Calculated properties

Within strained cells' levels (r2SCAN, without spin-orbit coupling), BiGeTe3 [R-3] (temperature: 600, bands: hse06, carriers: electrons, doping: 19) is found to have a deformation potential constant E1 for electrons of 4.0 eV. HfW7 [Im-3m] was studied in r2SCAN, where its compression modulus equals 287 GPa. Within PBE0, of the electrons alone, at long wavelengths, Na2TiNbSi2O8(PO4) [Cc] is found to have an optical birefringence of 0.014 and a refr. index of 1.758. Cu2CdSnTe3S [Cm] was studied in r2SCAN+rVV10, where its lattice thermal conductivity along the most conductive direction at room temperature (BTE, r2SCAN) equals 4.42 W/m-K.